DFT results

formula & symmetry & system & theory & electron affinity [eV] \\
\hline
(10-11)-oriented Ba$_{3}$Lu$_{4}$O$_{9}$ surface & R3 & terminated by 2 O over Ba, from the bulk band edges & DFT (r2SCAN) & 1.5 \\